Computed values

formula & symmetry & system & theory & result \\
\hline
Mg$_{4}$NiO$_{4}$(OH)$_{2}$ & #164 & - & r2SCAN+U+rVV10 & volumetric mass density 3.73 g/cm3; E$_{hull}$ (compound itself excluded from the hull) 24 meV atom⁻¹ \\
Cu2GaS3 & Cc & - & r2SCAN+rVV10 & E$_{form}$ -0.58 eV atom⁻¹ \\
BaCu & P63/mmc & - & optB86b-vdW & total magnetic moment per atom 0.00 μ_B/atom \\
yttrium indium aluminum telluride (Y$_{7}$In$_{8}$AlTe$_{16}$) & #166 & - & HSEsol & volumetric mass density 5.84 g/cm3; E$_{hull}$ (compound itself excluded from the hull) 48 meV atom⁻¹ \\
Ag$_{2}$CdSnSe$_{2}$S$_{2}$ & #5 & - & HSE06 with spin-orbit coupling where it matters, at 300 K & density of states effective mass of holes calculated with the HSE06 hybrid functional 0.84 m_0 \\
radium niobium oxide (Ra$_{2}$Nb$_{2}$O$_{7}$) & #63 & - & DFT-HSE06 & total magnetic moment per atom 0.00 μ_B/atom \\
Ba$_{2}$SiSe$_{2}$S$_{2}$ & #11 & (011) facet & DFT-r2SCAN & surface energy γ 0.33 J m⁻² \\
europium zinc phosphide (Eu$_{2}$Zn$_{2}$P$_{3}$) & #12 & - & r2SCAN+rVV10 & largest atom-resolved magnetic moment 6.78 μB; net magnetization 1.14 T; absolute value of the spin polarization at E$_{F}$ 61 %; energy by which FM order is favored over the best competing order 6 meV per magnetic atom \\